Simulation summary

Compound  Case  Theory  Remark  Result
interfacial Si in the Ru(0001)/bcc-Ta(110) coincidence-lattice supercell  0.76 nm² of interface per solute atom, supercell with 6:5 surface cells, rotation angle 19.5°, in-plane strains in Ta of 0.2% and -1.8%  DFT (r2SCAN)  not checked against measurements; an idealized interface, with no sites tried inside the Ta; the conductor would break within itself first  surface segregation energy of the solute at the Ta fracture surface relative to a substitutional site in bulk Ru (negative = favorable) -0.28 eV
Co at the coincidence boundary between Ru (0001) and hexagonal wurtzite AlN (000-1) terminated by N  one impurity atom per 0.76 nm², near-coincidence match of 4:3 surface cells, in-plane rotation 30°, misfit accommodated by straining AlN 0.5% and 0.5%  DFT (r2SCAN)  not checked against measurements; an idealized interface, with no sites tried inside the AlN  fracture-surface segregation energy of a solute in Ru, from a bulk substitutional site to the Ru fracture surface, negative if bound -0.45 eV
Ti at the coincidence interface of Ru(0001) with β-Si3N4(0001)  one solute atom per 1.58 nm², matched at 25:3 surface cells, rotated by 30°, Si3N4 strained by 2.6% and 2.6%  DFT (r2SCAN)  not checked against measurements; an idealized interface, with no sites tried inside the Si3N4; includes a transfer of charge that parted faces wouldn't have  E_seg,FS (solute, bulk Ru substitutional site to Si3N4 fracture surface, negative if bound) -0.10 eV
S at the [1-210](10-11) STGB in hcp Ru (tilt axis [1-210], boundary plane (10-11))  one solute per 0.66 nm² of boundary area  DFT (r2SCAN)  not checked against measurements  surface segregation energy from a substitutional site in bulk Ru, solute left at its as-cleaved site (negative if bound) -3.79 eV
Cu at the Ru(0001)/TiN(001) coincidence interface  one impurity atom per 1.01 nm², near-coincidence match of 16:11 surface cells, in-plane rotation 4.3°, misfit accommodated by straining TiN 3.1% and -0.2%  DFT (r2SCAN)  not checked against measurements; an idealized interface, with no sites tried inside the TiN; may not be fully relaxed  E_seg,FS (solute, bulk Ru substitutional site to TiN fracture surface, negative if bound) 1.19 eV
copper segregated at the Ru(0001)∥O-terminated α-quartz SiO2(0001) coincidence interface  one impurity atom per 0.82 nm², near-coincidence match of 13:4 surface cells, in-plane rotation 13.9°, misfit accommodated by straining SiO2 -0.9% and -0.9%  DFT (r2SCAN)  not checked against measurements; an idealized interface, with no sites tried inside the SiO2; the fracture surfaces are metastable; the bare oxygen-rich face may have a lower form  fracture-surface segregation energy of a solute in Ru, from a bulk substitutional site to the Ru fracture surface, negative if bound -0.97 eV
W at the coincidence interface of Ru(0001) with Ta-terminated WC-type TaN(0001)  one solute atom per 1.01 nm², matched at 16:13 surface cells, rotated by 13.9°, TaN strained by 2.2% and 2.2%  DFT (r2SCAN)  not checked against measurements; an idealized interface, with no sites tried inside the TaN; the host has moments that may be an artifact; the conductor would break within itself first  fracture-surface segregation energy of a solute in Ru, from a bulk substitutional site to the Ru fracture surface, negative if bound -0.46 eV